Computed values

Calculations on monoclinic Ga1 Sn1 Zr2 (space group #11) with r²SCAN yield a CIELAB lightness of 74, a CIE 1976 a* coordinate of -2, a b* of 5 and a C* of 5.
Calculations on CrSnRuO6 (space group P42nm) with r2SCAN+U yield a volume of 10.9 Å³ per atom.
Calculations on tetragonal Cu1 Fe3 Ni12 (space group #123) with r²SCAN yield a Fe 3d electron count per atom (filled states) of 6.6, a band center ε_3d − EF of occupied Fe states of -3.72 eV, a Ni 3d electron count per atom (filled states) of 8.8, a band center ε_3d − EF of occupied Ni states of -2.36 eV, a Cu 3d electron count per atom (filled states) of 9.7 and a band center ε_3d − EF of occupied Cu states of -3.06 eV.
With r²SCAN, we obtain for monoclinic La3 Ni2 Zn1 (space group #14) a volume of 23.0 Å³ per atom.
Calculations on Mg2ZnAl (space group Pmmm) with r²SCAN yield a Zn 3d projected DOS at the Fermi level (states/eV per Zn atom) of 0.007 and an Al 3p projected DOS at the Fermi level (states/eV per Al atom) of 0.42.
Calculations on triclinic Co(CH4N2S)2(SCN)2 (space group #2) with r2SCAN+rVV10 yield a C45 of -6.0 GPa, a C46 of -1.1 GPa and a C56 of -1.9 GPa.
With HSE, we obtain for rhombohedral Am1 O4 Yb1 (space group #166) a computed energy gap of 0.47 eV.
Calculations on tetragonal Ca2 Ga1 Pd4 Sb3 (space group #115) with r²SCAN yield an E_f of -0.77 eV per atom.
With r2SCAN with spin–orbit coupling, we obtain for orthorhombic lithium sulfate (space group #63) a valence-band spin-splitting energy of 0.00 meV, a valence-band spin-splitting coefficient α of 0.00 eV Å, a SOC-induced conduction-band spin splitting of 0.00 meV and a spin-splitting coefficient αCB of 0.00 eV Å.
With r2SCAN+rVV10, we obtain for Cs3Pr2ScSe6 (space group C2/m) (remark: 4f levels left out) a formation energy relative to the convex hull of 21 meV/atom and a ρ_calc of 5.07 g/cc.
Calculations on tetragonal Ca2 Ge1 Pd4 Sn3 (space group #115) with r²SCAN yield a Ge 4s electron count per atom (filled states) of 1.6, a band center ε_4s − EF of occupied Ge states of -8.49 eV, a Ge 4p electron count per atom (filled states) of 3.0 and a band center ε_4p − EF of occupied Ge states of -3.05 eV.
Calculations on monoclinic Cu1 Pd1 Rb1 S5 (space group #11) with r2SCAN shifted to the HSE06 gap yield a refractive index at 589 nm at 13° to the c axis of 3.23, an index of refraction for b-polarized light (589 nm) of 3.88 and a refractive index at 589 nm in a direction 24° from the a axis of 4.33.
Calculations on rhombohedral As1 Cl1 Si1 (space group #160) with HSE yield a computed direct band gap of 3.23 eV and a computed fundamental gap including spin–orbit effects of 2.59 eV.
Calculations on NbW2MoB4 (space group Amm2) with r²SCAN yield a computed fundamental gap including spin–orbit effects of 0.00 eV.
Calculations on ReB2-type ruthenium diboride (space group #194) with r²SCAN yield a mean atoms-in-molecules (AIM) charge on Ru of 0.17 e and a mean atoms-in-molecules (AIM) charge on B of -0.08 e.
With r²SCAN, we obtain for tetragonal Ag1 Cd1 F4 (space group #140) a formation energy relative to the convex hull of 0.0 meV/atom, a cohesive energy (E_coh) of 3.16 eV per atom and a ρ_calc of 6.14 g/cc.